Calculated properties

CoAu2Te5 (space group P-1) by r²SCAN+rVV10 (remark: the magnetic order is undecided) => largest site-resolved magnetic moment 1.11 μ_B, net magnetization 0.03 T, spin polarization ratio at the Fermi energy (absolute value) 21 %, energy change from FM to the most stable non-FM ordering 2 meV per magnetic atom
Sr3YFeN4 (space group P2_1/m, #11) by r²SCAN => largest site-resolved magnetic moment 1.87 μ_B, energy change from FM to the most stable non-FM ordering -45 meV per magnetic atom
Ca3Ti3Cu4 (space group Amm2, #38) by r²SCAN => largest site-resolved magnetic moment 0.07 μ_B, net magnetization 0.00 T, spin polarization ratio at the Fermi energy (absolute value) 0.00 %, energy change from FM to the most stable non-FM ordering 6 meV per magnetic atom
Pd2C (space group Pmmn, #59) by r²SCAN (remark: the magnetic order is undecided) => largest site-resolved magnetic moment 0.29 μ_B, net magnetization 0.16 T, spin polarization ratio at the Fermi energy (absolute value) 47 %, energy change from FM to the most stable non-FM ordering 0.0 meV per magnetic atom